Simulation summary

* CFe7InN (F-43m, #216): HSE06 theoretical band gap E_g 0.0 eV
* FeIr9V2 (P4/mmm, #123): SevenNet-0 (machine-learned potential) (remark: not the ground state) isotropic shear modulus μ (Hill approximation) 91.49 GPa, isotropic Young's modulus in the Voigt–Reuss–Hill (VRH) scheme 249.6 GPa, single-crystal elastic constant C11 394.3 GPa, single-crystal elastic constant C12 264.8 GPa, single-crystal elastic constant C13 264.2 GPa, single-crystal elastic constant C33 383.6 GPa
* B2Ga2Ru3 (Cmmm, #65), +3.6% uniaxial strain along [001], other dimensions held: HSE06 theoretical band gap E_g 0.0 eV
* Ba2LaNbO6 (C2/m, #12), +3% shear strain between [010] and [100]: PET-OMat-S (machine-learned potential) E_strained − E_unstrained 1.485 meV atom⁻¹, τ_shear 1.024 GPa
* Ga6N2P3As (P3m1): PET-OMAD-S (machine-learned potential) cell volume per atom 17 A^3/atom
* TiMo5Ir2 (P-4m2): r²SCAN heat of formation -0.3 eV per atom
* Lu2MgSe6Si (R-3, #148): HSE06 theoretical band gap E_g 1.4 eV
* As2Cu2Ge (I-42d, #122): PBEsol+D3 cell volume per atom 18 A^3/atom
* CoTa2 (I4/mcm, #140), -2% biaxial strain in the (110) plane: r²SCAN out-of-plane strain normal to (110) 2.276 %
* BaGe2Ni (Cmcm, #63): MACE-MPA-0 (machine-learned potential) lowest optical-branch frequency at the BZ center (negative for an imaginary mode) 68.90 cm^-1
* AgAu2In2Pt (R3m, #160): r²SCAN cell volume per atom 21 A^3/atom
* CaFe2Si2 (I4/mmm, #139): SOGGA11 density of electronic states g(E) within roughly 0.2 eV on either side of the Fermi level 0.996 states/eV per atom, spin polarisation in the vicinity of the Fermi level -36.56 %, maximum spin magnetic moment on a single atom 0.576 Bohr magnetons, MCA energy (positive for easy-axis anisotropy) -0.003 meV atom⁻¹, K_MCA (> 0 for an easy axis) -0.030 MJ/m³, m_L (most magnetic element) 0.015 Bohr magnetons